Formula & Symmetry & Case & Method & Remark & Result \\
\hline
rhombohedral Ba3W2O9 & R-3m, No. 166 & calcium incorporated on the barium sublattice (site 1 of 2), 1-in-12 replacement & hybrid DFT (HSE06) & - & ΔE_sub 0.44 eV \\
W2Rh3Co3 & P-6m2 & neutral W-on-Rh antisite, 24-atom cell & DFT (r2SCAN) & - & DOS within ~0.4 eV of E_F 0.635 states/eV per atom; spin polarization ratio near the Fermi energy -8.12 %; net magnetic moment of the simulation cell (spin only) 10.23 μ_B; maximum local spin moment 1.454 μ_B \\
hexagonal GdAl3C3 & P6_3/mmc, No. 194 & neutral carbon on the aluminum site (3-fold site), 42-site supercell & DFT (PBEsol) & - & mean radial shift ⟨Δr⟩ of the defect's first neighbours (negative if inward) -0.450 angstrom; greatest distance moved by any host atom 0.450 angstrom \\
Zr3AlC2 MAX phase & P6_3/mmc, No. 194 & - & DFT (PBEsol) & - & DOS within ~0.4 eV of E_F 0.317 states/eV per atom \\
monoclinic In5Ga3As8 & Pm, No. 6 & neutral gallium on the indium site (site 2 of 5), 32-site supercell & r²SCAN+rVV10 & - & calculated width of the largest electronic gap close to E_F 0.210 eV; calculated energy of the lowest unoccupied state relative to the highest occupied state 0.210 eV \\
orthorhombic CuAsSe2 & Pnma, No. 62 & 2D slab, 2 layers thick & r²SCAN+rVV10 & - & ionization energy 4.66 eV \\
Hf2ZrV2Se10 & C2/m & sheet, 2 layers & r²SCAN+D3(BJ) & - & mean nearest-neighbour distance 2.581 angstrom; thickness between the outermost atoms 9.401 angstrom; mean interlayer distance 6.171 angstrom \\
orthorhombic ScGe2 & Fddd, No. 70 & - & DFT (r2SCAN) & - & atomic volume 19.6 Å³ per atom \\
orthorhombic Fe2CoNi3(010) slab & Cmmm, No. 65 & 20.9-Å-thick slab & DFT (r2SCAN) & - & net magnetic moment μ 1.66 Bohr magnetons per atom \\
monoclinic Y6AsS5 & C2/m, No. 12 & - & DFT (r2SCAN) & - & DOS within ~0.4 eV of E_F 0.397 states/eV per atom; isotropic shear modulus μ (Hill approximation) 51.63 GPa; polycrystalline Young's modulus (Hill) 131.2 GPa; ν_VRH 0.271; polycrystalline longitudinal elastic wave velocity v_l 5.789 km/s; v_t (polycrystal) 3.246 km/s \\
NiAs-type BaO & P6_3/mmc, No. 194 & calcium incorporated on the barium sublattice, 1-in-18 replacement & vdW-DF-cx & doubtful: it includes the strain energy of another functional's geometry & ΔE_sub -0.09 eV \\
TaWIr6 & P4/mmm & neutral Ta-on-Ir antisite (site 1 of 2), 32-atom cell, from the pure elements & hybrid DFT (HSE06) & doubtful: it includes the strain energy of another functional's geometry & formation energy 0.26 eV \\
tetragonal In2GaAs2Sb & I-4m2, No. 119 & - & MACE-MPA-0 (machine-learned potential) & - & isotropic shear modulus μ (Hill approximation) 21.00 GPa; polycrystalline Young's modulus (Hill) 55.08 GPa; elastic modulus C11 79.85 GPa; elastic modulus C12 23.40 GPa; elastic modulus C13 41.14 GPa; elastic modulus C33 66.81 GPa \\
tetragonal Na3TaS4 & I-42m, No. 121 & vanadium incorporated on the tantalum sublattice, 1-in-5 replacement & r²SCAN+rVV10 & doubtful: it includes the strain energy of another functional's geometry & ΔE_sub 0.97 eV \\
rhombohedral RbNdO2 & R-3m, No. 166 & - & mBEEF & - & maximum local spin moment 2.717 μ_B \\
trigonal Mg2In7 & P-31m, No. 162 & - & DFT (r2SCAN) & - & a 6.011 angstrom; unit cell dimension c 7.201 angstrom; density 6.281 g cm⁻³; mean nearest-neighbour distance 3.108 angstrom; minimum nearest-neighbour distance 3.106 angstrom \\
tetragonal Ag2Cu3 & I4/mmm, No. 139 & - & DFT (LDA) & - & DOS within ~0.2 eV of E_F 0.296 states/eV per atom \\
orthorhombic CdZn2S3(100) slab & Imm2, No. 44 & 9.7-Å-thick slab & hybrid DFT (HSE06) & - & calculated electronic band gap 3.10 eV \\
SnPt2Se6 & P-31m & sheet, 2 layers & HSEsol & - & calculated minimum direct energy gap 1.936 eV \\
orthorhombic BaAgSi(100) slab & Immm, No. 71 & 8.9-Å-thick slab & HISS & doubtful: it includes the strain energy of another functional's geometry & E_surf 0.74 J/m2 \\
trigonal GaSF & P3m1, No. 156 & 2D slab, layer number N = 1 & HSE06+D3(BJ) & doubtful & ionization energy 7.77 eV \\
rhombohedral Cd4ZnS4Te & R3m, No. 160 & - & DFT (r2SCAN) & - & formation energy from the elements -0.74 eV atom⁻¹ \\
orthorhombic Pb2Sb2O4ICl & Amm2, No. 38 & - & PBE0 & - & bulk modulus B 35 GPa \\
SrMgPt2Zn & I-4m2 & La substituting for Sr, 1 in 5 & WC & doubtful: it includes the strain energy of another functional's geometry & ΔE_sub -0.51 eV \\